Calculated properties

Q: What does DD-RSH-CAM give for a Cd dopant on a Mo site (Cd(Mo)) in hexagonal molybdenum ditelluride (remark: this charge state isn't settled)?
A: The dNN(Cd–Te) at q = -1 is 2.86 Å, the off-center displacement of Cd (charge state -1) is 0.21 Å, the dNN(Cd–Te) at q = -2 is 2.86 Å, the off-center displacement of Cd (charge state -2) is 0.20 Å, the dNN(Cd–Te) at q = -3 is 2.86 Å and the off-center displacement of Cd (charge state -3) is 0.17 Å.